Within r²SCAN, Pd7Fe [Fm-3m, cubic] is found to have a C44 of 87.01 GPa, a maximum site-projected spin moment of 3.635 μ_B, an orbital contribution to the magnetic moment of the most magnetic element of 0.065 μ_B, a Hill-averaged Poisson ratio of 0.346, a polycrystalline longitudinal sound velocity of 4.882 km/s and a polycrystalline transverse sound velocity of 2.366 km/s.